First-principles data

## Sc-substituted wurtzite GaN (41.7% cation-site substitution), (0001) film at -2% biaxial strain, one quasi-random Ga28Sc20N48 cell, uniform polarization reversal through the layered hexagonal structure
LDA results
remark: the same calculation in r2SCAN+rVV10 missed its lab check; real films switch at far lower fields
intrinsic coercive field from the maximum slope of the switching path, forward: 28.1 MV/cm
intrinsic switching field from the maximum slope of the energy path, backward: 27.9 MV/cm

## Pca2₁ ZrO$_2$ with 6.25% Bi on cation sites, compensated by vacancies on 1.56% of O sites, stress-free, one quasi-random Zr30Bi2O63 cell, uniform polarization reversal with oxygen crossing the cation planes, through Pbcm
LDA results
remark: the same calculation in r2SCAN+rVV10 missed its lab check; real films switch at far lower fields
intrinsic coercive field from the maximum slope of the switching path, forward: 15.3 MV/cm
intrinsic switching field from the maximum slope of the energy path, backward: 13.6 MV/cm

## charge-compensated Gd/Ge co-doped polar orthorhombic Hf$_{0.5}$Zr$_{0.5}$O$_2$ (Pca2_1) with Gd on 6.25% and Ge on 3.12% of cation sites and vacancies on 1.56% of O sites, stress-free, one quasi-random Zr15Hf14Gd2GeO63 cell, uniform polarization reversal with the polar and spacer layers swapping roles
PBEsol results
remark: the same calculation in r2SCAN+rVV10 missed its lab check; real films switch at far lower fields
intrinsic coercive field from the maximum slope of the switching path, forward: 7.4 MV/cm
intrinsic switching field from the maximum slope of the energy path, backward: 6.5 MV/cm

## polar orthorhombic (Pca21) HfO2, (111) film at +3% biaxial strain, uniform polarization reversal through the tetragonal structure
LDA results
remark: the same calculation in r2SCAN+rVV10 missed its lab check; the tetragonal structure is no minimum here, so the path may pass by others; real films switch at far lower fields
intrinsic coercive field from the maximum slope of the switching path, forward: 10.1 MV/cm
intrinsic switching field from the maximum slope of the energy path, backward: 10.3 MV/cm

## polar orthorhombic (Pca21) HfO2 with Gd on 3.12% of the cation sites, Sc on 3.12% of the cation sites and compensating vacancies on 1.56% of the O sites, stress-free, one quasi-random Hf30GdScO63 cell, uniform polarization reversal with the polar and spacer layers swapping roles
r²SCAN+rVV10 results
remark: this method missed its lab check; another path to the same state is lower; real films switch at far lower fields
intrinsic coercive field from the maximum slope of the switching path, forward: 17.9 MV/cm
intrinsic switching field from the maximum slope of the energy path, backward: 14.5 MV/cm

## B-substituted wurtzite AlN (4.17% cation-site substitution), (0001) film at -3% biaxial strain, one quasi-random Al46B2N48 cell, uniform polarization reversal through the layered hexagonal structure
r²SCAN+rVV10 results
remark: this method missed its lab check; real films switch at far lower fields
intrinsic coercive field from the maximum slope of the switching path, forward: 53.6 MV/cm
intrinsic switching field from the maximum slope of the energy path, backward: 53.6 MV/cm

## Pca2₁ ZrO$_2$ with 6.25% Fe on cation sites, compensated by vacancies on 1.56% of O sites, stress-free, one quasi-random Zr30Fe2O63 cell, uniform polarization reversal with the polar and spacer layers swapping roles
PBEsol results
remark: the same calculation in r2SCAN+rVV10 missed its lab check; real films switch at far lower fields
intrinsic coercive field from the maximum slope of the switching path, forward: 6.2 MV/cm
intrinsic switching field from the maximum slope of the energy path, backward: 6.5 MV/cm

## polar orthorhombic (Pca2_1) HfO$_2$, Sn on 6.25% of cation sites, uncompensated O vacancies on 3.12% of O sites, stress-free, one quasi-random Hf30Sn2O62 cell, uniform polarization reversal with oxygen crossing the cation planes, through Pbcm
LDA results
remark: the same calculation in r2SCAN+rVV10 missed its lab check; real films switch at far lower fields
intrinsic coercive field from the maximum slope of the switching path, forward: 18.0 MV/cm
intrinsic switching field from the maximum slope of the energy path, backward: 17.5 MV/cm

## Pca2₁ Hf$_{0.5}$Zr$_{0.5}$O$_2$ with 6.25% Al on cation sites, compensated by vacancies on 1.56% of O sites, (001) film at -2% biaxial strain, one quasi-random Hf15Zr15Al2O63 cell, uniform polarization reversal with the polar and spacer layers swapping roles
r2SCAN results
remark: the same calculation in r2SCAN+rVV10 missed its lab check; real films switch at far lower fields
intrinsic coercive field from the maximum slope of the switching path, forward: 9.3 MV/cm
intrinsic switching field from the maximum slope of the energy path, backward: 4.9 MV/cm

## Hf$_{0.5}$Zr$_{0.5}$O$_2$ (polar orthorhombic, No. 29) doped with Gd and Ta on 6.25% and 6.25% of the cation sites respectively, stress-free, one quasi-random Hf14Zr14Gd2Ta2O64 cell, uniform polarization reversal through the tetragonal structure
r2SCAN results
remark: the same calculation in r2SCAN+rVV10 missed its lab check; probably an upper bound; real films switch at far lower fields
intrinsic coercive field from the maximum slope of the switching path, forward: 14.1 MV/cm
intrinsic switching field from the maximum slope of the energy path, backward: 10.3 MV/cm

## polar orthorhombic ZrO$_2$ (space group Pca2_1) with 3.12% of the cations replaced by Nb and 1.56% of the anions replaced by N, stress-free, one quasi-random Zr31NbO63N cell, uniform polarization reversal with oxygen crossing the cation planes, through Pbcm
PBEsol results
remark: the same calculation in r2SCAN+rVV10 missed its lab check; real films switch at far lower fields
intrinsic coercive field from the maximum slope of the switching path, forward: 14.5 MV/cm
intrinsic switching field from the maximum slope of the energy path, backward: 14.1 MV/cm

## charge-compensated Gd/Ti co-doped polar orthorhombic ZrO$_2$ (Pca2_1) with Gd on 12.5% and Ti on 6.25% of cation sites and vacancies on 3.12% of O sites, stress-free, one quasi-random Zr26Gd4Ti2O62 cell, uniform polarization reversal with oxygen crossing the cation planes, through Pbcm
r2SCAN results
remark: the same calculation in r2SCAN+rVV10 missed its lab check; the polar phase is strongly distorted; real films switch at far lower fields
intrinsic coercive field from the maximum slope of the switching path, forward: 14.7 MV/cm
intrinsic switching field from the maximum slope of the energy path, backward: 21.6 MV/cm

## orthorhombic Pca21 ZrO$_2$ in which Y takes 12.5% of the metal sites by filling one adjacent metal plane after another normal to the a axis and 3.12% of the O atoms are removed to balance the charge, stress-free, Zr28Y4O62 cell, uniform polarization reversal through the tetragonal structure
LDA results
remark: the same calculation in r2SCAN+rVV10 missed its lab check; the polar phase is strongly distorted; includes an atom's hop to another site; real films switch at far lower fields
intrinsic coercive field from the maximum slope of the switching path, forward: 8.6 MV/cm
intrinsic switching field from the maximum slope of the energy path, backward: 9.4 MV/cm

## Y-substituted wurtzite Al$_{0.83}$Sc$_{0.17}$N (8.33% cation-site substitution), stress-free, one quasi-random Al36Sc8Y4N48 cell, uniform polarization reversal through the layered hexagonal structure
PBEsol results
remark: the same calculation in r2SCAN+rVV10 missed its lab check; real films switch at far lower fields
intrinsic coercive field from the maximum slope of the switching path, forward: 15.9 MV/cm
intrinsic switching field from the maximum slope of the energy path, backward: 15.8 MV/cm

## polar Pca2₁ phase of Hf$_{0.5}$Zr$_{0.5}$O$_2$ with 6.25 cat.% Ge, (001) film at -1% biaxial strain, one quasi-random Hf15Zr15Ge2O64 cell, uniform polarization reversal through the tetragonal structure
r2SCAN results
remark: the same calculation in r2SCAN+rVV10 missed its lab check; real films switch at far lower fields
intrinsic coercive field from the maximum slope of the switching path, forward: 8.3 MV/cm
intrinsic switching field from the maximum slope of the energy path, backward: 10.3 MV/cm

## Pca2₁ ZrO$_2$ with 6.25% Y on cation sites, compensated by vacancies on 1.56% of O sites, (001) film at -2% biaxial strain, one quasi-random Zr30Y2O63 cell, uniform polarization reversal through the tetragonal structure
PBEsol results
remark: the same calculation in r2SCAN+rVV10 missed its lab check; real films switch at far lower fields
intrinsic coercive field from the maximum slope of the switching path, forward: 7.4 MV/cm
intrinsic switching field from the maximum slope of the energy path, backward: 6.8 MV/cm

## Pca2₁ Hf$_{0.5}$Zr$_{0.5}$O$_2$ with 3.12% Mg on cation sites, compensated by vacancies on 1.56% of O sites, (001) film at -2% biaxial strain, one quasi-random Zr16Hf15MgO63 cell, uniform polarization reversal through the tetragonal structure
r²SCAN+rVV10 results
remark: this method missed its lab check; real films switch at far lower fields
intrinsic coercive field from the maximum slope of the switching path, forward: 11.8 MV/cm
intrinsic switching field from the maximum slope of the energy path, backward: 10.6 MV/cm

## wurtzite Al0.75Sc0.25N with Hf on 12.5% of the cation sites and compensating vacancies on 4.17% of the cation sites, stress-free, one quasi-random Al28Sc12Hf6N48 cell, uniform polarization reversal through the layered hexagonal structure
PBEsol results
remark: the same calculation in r2SCAN+rVV10 missed its lab check; real films switch at far lower fields
intrinsic coercive field from the maximum slope of the switching path, forward: 5.6 MV/cm
intrinsic switching field from the maximum slope of the energy path, backward: 4.4 MV/cm

## wurtzite GaN with Gd on 4.17% of the cation sites, stress-free, one quasi-random Ga46Gd2N48 cell, uniform polarization reversal through the layered hexagonal structure
r²SCAN+rVV10 results
remark: this method missed its lab check; real films switch at far lower fields
intrinsic coercive field from the maximum slope of the switching path, forward: 39.1 MV/cm
intrinsic switching field from the maximum slope of the energy path, backward: 39.2 MV/cm

## Pca2₁ HfO$_2$ with 12.5% Dy on cation sites, compensated by vacancies on 3.12% of O sites, stress-free, one quasi-random Hf28Dy4O62 cell, uniform polarization reversal with the polar and spacer layers swapping roles
r2SCAN results
remark: the same calculation in r2SCAN+rVV10 missed its lab check; real films switch at far lower fields
intrinsic coercive field from the maximum slope of the switching path, forward: 9.9 MV/cm
intrinsic switching field from the maximum slope of the energy path, backward: 3.5 MV/cm

## polar orthorhombic (Pca21) HfO2 with Sr on 3.12% of the cation sites and compensating vacancies on 1.56% of the O sites, (001) film at -1% biaxial strain, one quasi-random Hf31SrO63 cell, uniform polarization reversal through the tetragonal structure
PBEsol results
remark: the same calculation in r2SCAN+rVV10 missed its lab check; the tetragonal structure is distorted; real films switch at far lower fields
intrinsic coercive field from the maximum slope of the switching path, forward: 17.2 MV/cm
intrinsic switching field from the maximum slope of the energy path, backward: 12.2 MV/cm

## Pca2₁ ZrO$_2$ with 3.12% Ba on cation sites, compensated by vacancies on 1.56% of O sites, (111) film at +3% biaxial strain, one quasi-random Zr31BaO63 cell, uniform polarization reversal with oxygen crossing the cation planes, through Pbcm
PBEsol results
remark: the same calculation in r2SCAN+rVV10 missed its lab check; real films switch at far lower fields
intrinsic coercive field from the maximum slope of the switching path, forward: 15.7 MV/cm
intrinsic switching field from the maximum slope of the energy path, backward: 13.9 MV/cm

## wurtzite AlN co-doped with Ca (16.7% of cation sites) and Ta (8.33% of cation sites), stress-free, one quasi-random Al36Ca8Ta4N48 cell, uniform polarization reversal through the layered hexagonal structure
LDA results
remark: the same calculation in r2SCAN+rVV10 missed its lab check; real films switch at far lower fields
intrinsic coercive field from the maximum slope of the switching path, forward: 20.5 MV/cm
intrinsic switching field from the maximum slope of the energy path, backward: 18.0 MV/cm

## wurtzite AlN with In on 33.3% of the cation sites, (0001) film at +1% biaxial strain, one quasi-random Al32In16N48 cell, uniform polarization reversal through the layered hexagonal structure
r2SCAN results
remark: the same calculation in r2SCAN+rVV10 missed its lab check; real films switch at far lower fields
intrinsic coercive field from the maximum slope of the switching path, forward: 37.0 MV/cm
intrinsic switching field from the maximum slope of the energy path, backward: 37.5 MV/cm

## Pca2₁ HfO$_2$ with 3.12% Ba on cation sites, compensated by vacancies on 1.56% of O sites, (001) film at -1% biaxial strain, one quasi-random Hf31BaO63 cell, uniform polarization reversal with oxygen crossing the cation planes, through Pbcm
PBEsol results
remark: the same calculation in r2SCAN+rVV10 missed its lab check; real films switch at far lower fields
intrinsic coercive field from the maximum slope of the switching path, forward: 21.9 MV/cm
intrinsic switching field from the maximum slope of the energy path, backward: 19.9 MV/cm

## HfO$_2$ (polar orthorhombic, No. 29) doped with Gd and Ta on 3.12% and 3.12% of the cation sites respectively, stress-free, one quasi-random Hf30GdTaO64 cell, uniform polarization reversal through the tetragonal structure
r2SCAN results
remark: the same calculation in r2SCAN+rVV10 missed its lab check; real films switch at far lower fields
intrinsic coercive field from the maximum slope of the switching path, forward: 19.9 MV/cm
intrinsic switching field from the maximum slope of the energy path, backward: 16.2 MV/cm

## wurtzite Al$_{0.75}$Sc$_{0.25}$N alloyed with Mg at 4.17% of the metal sites and O at 4.17% of the non-metal sites, stress-free, one quasi-random Al34Sc12Mg2N46O2 cell, uniform polarization reversal through the layered hexagonal structure
PBEsol results
remark: the same calculation in r2SCAN+rVV10 missed its lab check; real films switch at far lower fields
intrinsic coercive field from the maximum slope of the switching path, forward: 12.5 MV/cm
intrinsic switching field from the maximum slope of the energy path, backward: 12.1 MV/cm

## polar orthorhombic (Pca21) HfO2 with Zr on 25% of the cation sites, with the dopants filling adjacent cation planes in turn, normal to the polar phase's c axis, stress-free, Hf24Zr8O64 cell, uniform polarization reversal through the tetragonal structure
r²SCAN+rVV10 results
remark: this method missed its lab check; real films switch at far lower fields
intrinsic coercive field from the maximum slope of the switching path, forward: 17.2 MV/cm
intrinsic switching field from the maximum slope of the energy path, backward: 17.2 MV/cm

## polar orthorhombic (Pca21) HfO2 with Si on 6.25% of the cation sites, (001) film at 0% biaxial strain, one quasi-random Hf30Si2O64 cell, uniform polarization reversal through the tetragonal structure
r2SCAN results
remark: the same calculation in r2SCAN+rVV10 missed its lab check; the tetragonal structure is distorted; real films switch at far lower fields
intrinsic coercive field from the maximum slope of the switching path, forward: 10.3 MV/cm
intrinsic switching field from the maximum slope of the energy path, backward: 14.9 MV/cm

## polar orthorhombic (Pca21) Hf0.5Zr0.5O2 with Ge on 6.25% of the cation sites and uncompensated vacancies on 3.12% of the O sites, stress-free, one quasi-random Hf15Zr15Ge2O62 cell, uniform polarization reversal with oxygen crossing the cation planes, through Pbcm
LDA results
remark: the same calculation in r2SCAN+rVV10 missed its lab check; real films switch at far lower fields
intrinsic coercive field from the maximum slope of the switching path, forward: 15.9 MV/cm
intrinsic switching field from the maximum slope of the energy path, backward: 16.1 MV/cm

## polar Pca2₁ phase of ZrO$_2$ with 6.25 cat.% Si, (111) film at 0% biaxial strain, one quasi-random Zr30Si2O64 cell, uniform polarization reversal with oxygen crossing the cation planes, through Pbcm
LDA results
remark: the same calculation in r2SCAN+rVV10 missed its lab check; real films switch at far lower fields
intrinsic coercive field from the maximum slope of the switching path, forward: 17.0 MV/cm
intrinsic switching field from the maximum slope of the energy path, backward: 19.7 MV/cm

## wurtzite GaN co-doped with Zn (12.5% of cation sites) and Zr (12.5% of cation sites), stress-free, one quasi-random Ga36Zn6Zr6N48 cell, uniform polarization reversal through the layered hexagonal structure
r²SCAN+rVV10 results
remark: this method missed its lab check; real films switch at far lower fields
intrinsic coercive field from the maximum slope of the switching path, forward: 25.9 MV/cm
intrinsic switching field from the maximum slope of the energy path, backward: 27.1 MV/cm